First-principles data

We ran r²SCAN on ordered Sn$_{0.75}$Ge$_{0.25}$Te (space group P2/c, monoclinic) (under uniaxial strain of -1.5% in the [001] direction) and found that its mean atomic volume is 31.1 Å³/atom.